CuIn (10-11) (P6/mmm, no. 191) (terminated by half a plane of Cu, with In beneath) was studied in r²SCAN, where its directionally averaged tensile surface stress equals 1.0 N/m.
Within HSE06, LiSrN (100) (P42/mmc, no. 131) (terminated by half a plane of Sr2N, with Li2N beneath, from the bulk band edges) is found to have an electron affinity χ of 1.1 eV.
Within r2SCAN with HSE06 band edges, O_Sb in Zr2Pt2GaSb (I-42d, no. 122) (in the growth that favours it most) (remark: further charges may be stable) is found to have an E_form at the VBM (q = 0) of 5.27 eV, an E_form at the VBM (q = -1) of 5.68 eV, an E_form at the VBM (q = -2) of 6.67 eV and an E_form at the VBM (q = -3) of 7.80 eV.
K_Cd in KCdSb (P4/nmm, no. 129) (in the growth that favours it most) was studied in r2SCAN+rVV10 with HSE06 band edges, where its energy of defect formation with the Fermi level at the gap centre equals 0.86 eV.
Within HSE06, migration of the Ru interstitial in bixbyite yttrium(III) oxide (Ia-3, no. 206) (charge state +1, unpaired electrons: 1) (remark: If the spin changes on the way, to 3 unpaired electrons, the barrier in r2SCAN could be as low as 2.10 eV; If the spin changes on the way, to 3 unpaired electrons, the barrier in HSE06 could be as low as 2.14 eV) is found to have a 3D migration energy barrier Em of 2.38 eV.
Mg_Ga in Ca2BiGaO6 (P21/c, no. 14) (in equilibrium with the phases into which the crystal would decompose) was studied in r2SCAN with HSE06 band edges (remark: further charges may be stable), where its energy of defect formation with the Fermi level at the gap centre equals 1.11 eV.
Cl_O in Ta2O3(TeO3)2 (P21/c, no. 14) (site 4e at 0.28 0.07 0.91) was studied in HSE06, where its charge-state transition level (−/+) referenced to the VBM equals 3.82 eV and its charge-state transition level (−/+) under the CBM equals 0.86 eV.
Ti3GeN (001) (Cmcm, no. 63) (TiGe-terminated, with Ti beneath and, on the other side, Ti-terminated, with N beneath) was studied in r²SCAN, where its mean surface energy γ equals 2.32 J m-2 and its mean tensile surface stress averaged over in-plane directions equals 3.4 N/m.